DFT results

compound, space group, theory, remark, result
CaYSi2, Pmma, r2SCAN, -, ΔHf -0.75 eV/atom
"doped diamond (C) sample (dopant B, dopant density 10^19.5/cm³, growth temp. 1700 °C)", -, "HSE (25% exact exchange, 33% in cubic BN) defect energies in mass action", an upper limit, log₁₀ of the concentration of compensating charges in cm⁻³ 12
Pt3Sn on Ru/Pt(111) at 100 °C and −1.2% strain, -, our DFT code (PBE), -, "center of the d band -2.85 eV; lowest swap energy with the first subsurface layer 0.55 eV; adsorption energy per adsorbed CO -1.10 eV; C-O stretch freq. (CO, top site) 2057 cm^-1; adsorbed CO coverage 0.25 ML"
H3CO–Si(O)(O)–O–Si–Br dimers at +1% strain, -, "VASP (PBE, half hole)", -, shift of the oxygen 1s core level 0.51 eV; Si 2p chemical shift for the right-hand atom 1.62 eV
Y2Ag (010) surface, Pnma, r2SCAN, -, vacuum work function 3.28 eV
Ca3La8N9H2 (40-3) surface, C2/m, r2SCAN+rVV10, -, γ_surf 0.89 J/m^2
YRhGe, Pnma, r2SCAN, -, ΔHf -1.06 eV/atom
Cd2(PO4)(OH), P21/m, r2SCAN+rVV10, -, magnetic moment per atom 0.00 μ_B/atom
Re3P7, Im-3m, r2SCAN, -, ΔHf -0.30 eV/atom
W2SiB, Cmcm, r2SCAN, -, ΔHf -0.31 eV/atom
Nb5AlSn3, P63/mcm, r2SCAN, -, atomic volume 18.7 A^3/atom
gallium(II) sulfide, R-3m, HSE06+D3, -, magnetic moment per atom 0.00 μ_B/atom